Simulation summary

According to PBEsol, YLuCu4O8 (I-4) has a formation energy of -1.8 eV/atom.

At the PBEsol level, the (010) surface plane of TiV4Cr (C2/m) (d_slab = 6.2 Å) shows a work function of 4.8 eV.

At the r2SCAN level, the (110) surface of MgNbOsGa (F-43m) (19.9 Å film) shows a mean distance to the nearest neighbour of 2.663 Å, a distance between the film's outermost nuclei of 19.34 Å and a shortest distance between two atoms of 2.538 Å.

At the PET-OMAD-S (machine-learned potential) level, the (110) surface plane of ordered Hf0.5Zr0.5Ag (P4mm) (d_slab = 9.7 Å) shows a surface energy of 1.7 J/m2.